Calculated properties

ordered Mg0.125Zn0.875O (Pm, monoclinic) was studied in DFT (PBE), where its a equals 7.766 Å, its lattice parameter b equals 3.293 Å, its c equals 7.766 Å and its conventional unit cell angle β equals 94.19 deg.

Within DFT (PBEsol), Cl substituting for I in CsI (Fm-3m) (1 in 16) is found to have a ΔE_sub of -0.5 eV.

Within DFT (PBEsol), a neutral F interstitial in TaSiC2 (P63mc) (32-atom cell) is found to have a largest displacement of a host atom of 0.194 Å.

A neutral missing W atom in ordered W0.5Mo0.5S2 (P-3m1, trigonal) (cell size N_atoms = 36) was studied in rVV10, where its mean outward relaxation of the nearest neighbours around the defect equals -0.001 Å and its largest displacement of a host atom equals 0.333 Å.

CoRuSi2 (P4/mmm, tetragonal) was studied in SevenNet-0 (machine-learned potential) (remark: without LO-TO splitting), where its top zone-centre optical mode equals 369 1/cm.

Within PBEsol+D3, a two-dimensional (2D) nanosheet of ordered In0.25Ga0.75Se is found to have a calculated largest energy gap near the Fermi level of 1.776 eV and a calculated energy gap between occupied and unoccupied states of 1.776 eV.

Substitutional Ga on the Ti site in TiO2 (Fd-3m, cubic) (1 of 8 replaced) was studied in DFT (PBEsol), where its ΔE_sub equals 6.2 eV.

Within PET-OMat-S (machine-learned potential), the (110) surface of B2 CoFe (Pm-3m) (8.0 Å film) is found to have a surface formation energy of 2.3 J/m2.

Within DFT (PBEsol), the (11-20) face of AlCuCaSb2 (P3m1, trigonal) (slab thickness = 8.8 Å) is found to have a surface formation energy of 0.5 J/m2.

A (111) slab of Au (ca. 12 Å thick, outermost gold exchanged for silver) was studied in DFT (PBE), where its density of electronic states g(E) within roughly 0.2 eV on either side of the Fermi level equals 0.291 states/eV per atom.

Within DFT (PBEsol), ordered Mg0.5Zn0.5O (P3m1, trigonal) is found to have an a of 3.230 Å and a c of 15.78 Å.

Na3SI (Pm-3m, cubic) was studied in PET-OMAD-S (machine-learned potential), where its atomic volume equals 29 Å3/atom.

The (100) surface of TiAl4 (C2/m) (10.8 Å film) was studied in r2SCAN+rVV10, where its density of electronic states g(E) within roughly 0.2 eV on either side of the Fermi level equals 0.481 states/eV per atom.

Within DFT (PBEsol), Ge substituting for B in RbMgBO3 (P63/mmc) (1 in 6) is found to have a calculated largest energy gap near the Fermi level of 2.485 eV and a calculated energy gap between occupied and unoccupied states of 0.821 eV.

Within DFT (PBE), a neutral Ti-on-Fe antisite in TiFeLiO4 (C2, monoclinic) (28-site supercell, all Δμ = 0 relative to the elemental phases) is found to have a ΔE_f of -5.0 eV.

Substitutional In on the Cd site in ordered Cd0.5Zn0.5Se (R3m, rhombohedral) (1 of 7 replaced) was studied in DFT-LDA (remark: doubtful: it includes the strain energy of another functional's geometry), where its ΔE_sub equals 0.8 eV.